Compound; Symmetry; System; Method; Remark; Distance between Ru and its nearest neighbor O in the -2 charge state [Å]; Δr(Ru) from the lattice site, q = -2 [Å]; Distance between Ru and its nearest neighbor O in the -4 charge state [Å]; Δr(Ru) from the lattice site, q = -4 [Å]
HfO2; P42/nmc; Ru on Hf's site; DD-RSH-CAM; this charge state isn't settled; 2.09; 0.19; 2.05; 1.29